First-principles data

When La3 Pd8 Pt1 (space group R-3m, rhombohedral) is calculated with PET-OMAD-S (machine-learned potential), the bulk modulus is 127 GPa.
We ran SevenNet-l3i5 (machine-learned potential) on Ga2 Ir2 Sc1 Sr1 (space group P-3m1, trigonal) and found that its bulk modulus is 77 GPa.
When MnFePt3Ni3 (space group C2/m) is calculated with DFT-HSE06, the bulk modulus is 167 GPa.
We ran DFT (LDA) on quaternary Heusler CrFeCoGe (space group F-43m) and found that its bulk modulus is 263 GPa.